First-principles data

Q: What does RPBE give for a C dangling bond (backed by three C, a C on a Si site of the top layer) near the interface of SiO2 on the polar faces of 4H-SiC (model 4) (0.9 Å into the 4H-SiC from interface 1, the Si face, (0001), of 4H-SiC against SiO2, total charge 0, reaction: C-H + H2O → C-OH + H2) (remark: one path at one site in one model; not checked against measurements)?
A: The Ea (forward) is 4.40 eV.

Task: estimate the HSE06 hybrid DFT result for a Si dangling bond (backed by three N) near the interface of Si3N4 on the polar faces of GaN (1.0 Å into the amorphous Si3N4 from interface 2, the N face, (000-1), of GaN against Si3N4, total charge 0, reaction: Si-H + H′2 → Si-H′ + HH′) (remark: one path at one site in one model; not checked against measurements).
Answer: Ea (forward) 1.82 eV, activation energy for the reverse reaction, Ea,r 2.49 eV and ΔE = E_final − E_initial -0.68 eV

Task: estimate the r2SCAN+rVV10 result for near-interface Si dangling bond (back bonds: 2 N, 1 O) in Si4O5N2 on Si(001) (4.1 Å into the amorphous Si4O5N2 from interface 1, total charge 0, reaction: Si-H + H′2 → Si-H′ + HH′) (remark: one path at one site in one model; not checked against measurements).
Answer: Ea (forward) 1.92 eV, activation energy for the reverse reaction, Ea,r 3.02 eV and ΔE = E_final − E_initial -1.10 eV

Q: What does LC-ωPBE give for an N DB with three Ga back bonds near the Al2O3/(0001) GaN interface (1.1 Å into the GaN from interface 2, the N face, (000-1), of GaN against Al2O3, total charge 0, reaction: among the atoms of N• + H2, a step that breaks N-H and forms N-H) (remark: one path at one site in one model; a more direct path may be much lower; the dangling bond's spin starts on another atom; not checked against measurements)?
A: The Ea (forward) is 0.66 eV and the activation energy for the reverse reaction, Ea,r is 0.66 eV.